Calculated properties

Q: What does HSE06 give for Y on Al's site next to interstitial H in wurtzite AlN (P63mc) (in its lowest form at each charge) (remark: not checked against measurements)?
A: The Fermi level above E_V at which the stable charge state changes between +1 and -1, for a hydrostatic volume change of -1.5% is 3.415 eV, the Fermi level above E_V at which the stable charge state changes between +1 and -1, for a hydrostatic volume change of +1.5% is 3.371 eV, the Fermi level above E_V at which the stable charge state changes between +1 and -1, with -2% biaxial strain in the (001) plane is 3.575 eV, the Fermi level above E_V at which the stable charge state changes between +1 and -1, with +2% biaxial strain in the (001) plane is 3.191 eV, the defect level E(+1/-1) − E_v in the most stable orientation, uniaxially stressed along [100] to -1% strain is 3.414 eV and the defect level E(+1/-1) − E_v in the most stable orientation, uniaxially stressed along [100] to +1% strain is 3.347 eV.